Q: What does EAM (force field) give for Fe₅Co₆Pt₂Ni (space group P4mm, tetragonal) (uniaxial strain ∥ [110]: +1.5%)?
A: The elastic strain energy is 1.674 meV per atom and the uniaxial normal stress (compression negative) is 3.101 GPa.